Computed values

reaction Ir(C2H4)2(Cp)* → Ir(C2H4)2* + (Cp)* on Ir(111) precovered with 1.2 (Cp) per nm², 1.61 nm² cell; optB88-vdW//rev-vdW-DF2 (remark: the same calculation in rev-vdW-DF2 missed its lab check on clean surfaces' barriers; the clean surface's value is doubtful; DFT didn't follow the whole path; it binds differently on the clean surface); change in transition-state energy from the clean surface, with both energies relative to the gas: 0.55 eV